r2SCAN run on CaBi2O6 in P-31m, (10-10) in-plane biaxial strain of +1% (remark: doubtful) finished: hole effective mass (harmonic mean over directions) = 3.692 m₀
r2SCAN+rVV10 run on YOI in R-3m finished: hole effective mass (harmonic mean over directions) = 0.705 m₀
HSE06 run on KNbO3 in Amm2, +4.5% shear strain between [001] and [100] (remark: doubtful) finished: hole effective mass (harmonic mean over directions) = 1.514 m₀
PBEsol run on NaCN in Cc, under 0.5 GPa (remark: doubtful) finished: hole effective mass (harmonic mean over directions) = 3.088 m₀
PBEsol run on K2NaLaF6 in I4/m, (001) in-plane biaxial strain of +1.5% (remark: doubtful) finished: hole effective mass (harmonic mean over directions) = 4.390 m₀
rVV10 run on ScBiH2ClI3 in P3m1 finished: hole effective mass (harmonic mean over directions) = 0.218 m₀
r2SCAN+D3(BJ) run on C8H6Te2 in P21/c (remark: doubtful) finished: hole effective mass (harmonic mean over directions) = 1.447 m₀
WC run on HgBe7S5Se3 in P3m1 finished: hole effective mass (harmonic mean over directions) = 0.690 m₀
PBEsol run on LuTaO4 in Cmc2_1, +2% axial strain in the [001] direction finished: hole effective mass (harmonic mean over directions) = 1.933 m₀, strain energy Es = 3.167 meV atom⁻¹, uniaxial stress σ (positive in tension) = 4.151 GPa
r2SCAN run on NaIF6 in R-3m finished: hole effective mass (harmonic mean over directions) = 3.681 m₀, median of the energy distribution of optical transitions = 8.165 eV
mBJ run on AgAlTe2 in I-42d, (100) in-plane biaxial strain of +3% finished: hole effective mass (harmonic mean over directions) = 0.405 m₀
r2SCAN run on CaTiO3 in I4/m (remark: doubtful) finished: hole effective mass (harmonic mean over directions) = 3.184 m₀
r2SCAN+rVV10 run on GeH2Br2 in C2/m, on the lattice of GeH2Cl2 (remark: doubtful) finished: hole effective mass (harmonic mean over directions) = 1.480 m₀
PBEsol run on Zn3In2Se6 in R3, +1.5% axial strain in the [11-20] direction finished: hole effective mass (harmonic mean over directions) = 0.286 m₀, strain energy Es = 0.953 meV atom⁻¹, uniaxial stress σ (positive in tension) = 0.869 GPa
r2SCAN run on CaCdAs in C2/m finished: hole effective mass (harmonic mean over directions) = 0.581 m₀, arithmetic mean of the Voigt and Reuss shear moduli = 26.21 GPa, isotropic Young's modulus in the Voigt–Reuss–Hill (VRH) scheme = 66.82 GPa, polycrystalline Poisson's ratio ν (Hill average) = 0.275, polycrystalline longitudinal sound velocity = 4.154 km/s
r2SCAN run on moganite (SiO2) in C2/c finished: hole effective mass (harmonic mean over directions) = 3.079 m₀
SG4 run on C3H9ClSi in P2_1/m, (100) plane strained biaxially by +3%, remaining dimensions unchanged (remark: doubtful) finished: hole effective mass (harmonic mean over directions) = 2.550 m₀
optB88-vdW run on CsNaBr2 in P4/nmm finished: hole effective mass (harmonic mean over directions) = 1.329 m₀
r2SCAN run on CaPbMo2O8 in I-4 finished: hole effective mass (harmonic mean over directions) = 1.865 m₀, median of the energy distribution of optical transitions = 7.335 eV
LDA run on C4H5N3O2 in P1, -1% axial strain in the [010] direction finished: hole effective mass (harmonic mean over directions) = 1.677 m₀
PBEsol run on Cs2PdHg2Cl8 in C2/m (remark: doubtful) finished: hole effective mass (harmonic mean over directions) = 3.056 m₀
PBEsol run on SnSc2Se2Te2 in C2, C2 atomic arrangement finished: hole effective mass (harmonic mean over directions) = 0.300 m₀, total energy with respect to the Imm2-ordered phase = -8.356 meV atom⁻¹
r2SCAN+D3(BJ) run on CH8N4O4Te in P-1 finished: hole effective mass (harmonic mean over directions) = 2.629 m₀
N12 run on Cs4RhO4 in C2/m (remark: doubtful) finished: hole effective mass (harmonic mean over directions) = 3.117 m₀